Formula & Symmetry & Case & Method & Mean outward NN displacement Δr around the defect [Å] & Displacement d$_{max}$ of the most displaced host atom [Å] \\
\hline
CuGaSSe & #9 & neutral Se vacancy defect, +0.75% biaxial strain in the (001) plane ({001} in the parent tetragonal cell), 32-atom supercell & PBE & 0.035 & 0.617 \\
Cd$_{3}$ZnS$_{2}$Se$_{2}$ & #156 & neutral S antisite on the Se site (next to 3 Cd and 1 Zn), simulation box of 32 atoms & PBE & -0.083 & 0.113 \\
Ge7Si3 & Imm2 & neutral Ge vacancy (site 2 of 4), 30-atom cell & PBEsol & -0.562 & 1.964 \\
Ga3PAsSb & P3m1 & neutral Ga vacancy (next to 1 As and 3 Sb), 24-atom cell & LDA & -0.366 & 0.396 \\
Ga$_{3}$AlO$_{6}$ & #146 & neutral Ga vacancy defect (site 2 of 3), simulation box of 40 atoms & PBEsol & 0.142 & 0.286 \\
WMoCuAl$_{5}$ & #123 & neutral W antisite on the Al site (next to 8 Al and 4 W), simulation box of 32 atoms & PBEsol & -0.002 & 0.020 \\
AlSb & F-43m & neutral Al vacancy, 32-atom cell & PBE & -0.203 & 0.203 \\
In$_{3}$NPAs & #156 & neutral P vacancy defect, simulation box of 24 atoms & r2SCAN & -0.191 & 0.630 \\
scandium tantalate & #109 & neutral Ta vacancy defect, simulation box of 36 atoms & PBE & 0.246 & 0.658 \\
InGaSSe & #160 & neutral S vacancy defect, simulation box of 28 atoms & PBE+D3(BJ) & -0.195 & 0.209 \\
MgPb$_{3}$Se$_{4}$ & #166 & neutral Mg vacancy defect, simulation box of 32 atoms & r2SCAN & 0.136 & 0.152 \\
In$_{2}$AlGaS$_{6}$ & #146 & neutral Ga antisite on the In site (site 1 of 2), simulation box of 30 atoms & PBE & -0.102 & 0.131 \\
Zr$_{6}$CN$_{3}$ & #146 & neutral C antisite on the N site (site 3 of 3), simulation box of 30 atoms & PBE & 0.015 & 0.025 \\
Cd4SSe2Te & Pm & neutral Cd vacancy (site 3 of 4), 32-atom cell & PBE & -0.146 & 0.412 \\
Ga$_{5}$AlP$_{3}$As$_{3}$ & #6 & neutral P vacancy defect (site 1 of 3), simulation box of 24 atoms & r2SCAN & -0.108 & 0.511 \\
LaOs$_{4}$As$_{12}$ & #204 & neutral Os antisite on the As site, simulation box of 34 atoms & r2SCAN & -0.105 & 0.153 \\
PtSeTe & #156 & neutral Pt antisite on the Se site, simulation box of 27 atoms & PBEsol & -0.013 & 0.249 \\
β-magnesium chloride & - & neutral Mg vacancy defect, simulation box of 27 atoms & PBE+D3(BJ) & 0.061 & 0.063 \\
Ru$_{4}$GeSi$_{3}$ & #146 & neutral Ru vacancy defect (next to 2 Ge, 6 Ru and 5 Si), simulation box of 32 atoms & PBEsol & -0.066 & 0.217 \\
NbW$_{3}$S$_{4}$Se$_{4}$ & #156 & neutral W vacancy defect (site 2 of 3), simulation box of 36 atoms & PBE+D3(BJ) & 0.002 & 0.106 \\
InAl$_{2}$P$_{2}$As & #44 & neutral As vacancy defect, simulation box of 30 atoms & PBEsol & -0.225 & 0.541 \\
NaLiPt$_{4}$ & #216 & neutral Pt antisite on the Li site, simulation box of 24 atoms & PBE & -0.018 & 0.023 \\
TiTaMo$_{4}$ & #38 & neutral Mo vacancy defect (next to 4 Mo, 2 Ta and 2 Ti), simulation box of 36 atoms & PBE & -0.048 & 0.080 \\
InGaO$_{3}$ & #155 & neutral In vacancy defect, simulation box of 40 atoms & PBE & 0.164 & 0.415 \\
Ba$_{3}$Si$_{4}$ & #136 & neutral Si vacancy defect (3-fold site), simulation box of 28 atoms & PBEsol & 0.002 & 0.628 \\
NbPS & #71 & neutral S antisite on the Nb site, simulation box of 30 atoms & r2SCAN & 0.089 & 0.207 \\
Ta$_{4}$Zn$_{5}$ & #139 & neutral Ta vacancy defect, simulation box of 27 atoms & PBE & -0.050 & 0.256 \\
InGaAl2O6 & R3 & Va_Al^{0} (site 2 of 2), 40 atoms per supercell & PBEsol & 0.200 & 0.265 \\
ScIn$_{2}$AlN$_{4}$ & #12 & neutral Sc vacancy defect, simulation box of 32 atoms & PBEsol & 0.145 & 0.165 \\
Y3Pd4 & R-3 & neutral Pd-on-Y antisite, 28-atom cell & r2SCAN & -0.125 & 0.441 \\
GeSi$_{2}$N$_{4}$ & #6 & neutral Si vacancy defect (site 4 of 4), simulation box of 28 atoms & PBEsol & 0.159 & 0.200 \\
ScZnInO4 & R3m & neutral Zn-on-In antisite, 28-atom cell & LDA & -0.038 & 0.079 \\